* Ca2PbBr6, neutral Br vacancy defect (next to 1 Ca and 2 Pb) in a sheet, 27-atom cell: DFT (LDA) cell spin magnetic moment 1 μB, highest spin moment of any atom 0.359 μB
* Cs2PdS2 (space group Cmc21): r2SCAN+D3(BJ) harmonic average of the effective mass of holes over crystal directions 1.381 mₑ
* FeCo3Pd2 (space group P3m1), (11-20) surface plane, 6.5 Å film: DFT (LDA) (remark: doubtful: it includes the strain energy of another functional's geometry) surface energy 2.63 J/m²
* Fe3Co5 (space group P4mm), Mo substituting for Fe (site 1 of 3), 1 in 12: MACE-MPA-0 (machine-learned potential) substitution energy E_sub 0.97 eV
* VNi2Ga (space group P63/mmc), neutral Ga vacancy, 32-atom cell: DFT-HSE06 D(E) averaged from about 0.4 eV below to about 0.4 eV above EF 0.496 states/eV per atom
* BeTlCl3 (space group C2/m): PET-OMat-S (machine-learned potential) atomic volume 27.7 A^3/atom
* Sc6IrAg5 (space group Cmmm): optB86b-vdW (remark: doubtful: it includes the strain energy of another functional's geometry) formation energy per atom -0.44 eV atom⁻¹
* Ag3In (space group I4/mmm), Ga substituting for In, 20% Ga: DFT-r2SCAN mean dopant-site bond length (CN = 12) 2.911 Å, relative change in mean atomic volume -1.363 %